Al3Ru2 [I4/mmm, tetragonal], As_Al (next to 9 Al and 5 Ru), 1-in-27 replacement by HSE06 -> electronic density of states near the Fermi level (within about 0.4 eV) 0.194 states/eV per atom
NiPt2 [I4/mmm, tetragonal] by r²SCAN -> electronic density of states near the Fermi level (within about 0.2 eV) 0.781 states/eV per atom, mean magnitude of the group velocity on the Fermi surface 5.229 10⁵ m/s, spin polarization near the Fermi level -51.83 %, maximum site-projected spin moment 1.074 μ_B, orbital part of the moment on the most strongly magnetic element 0.020 μ_B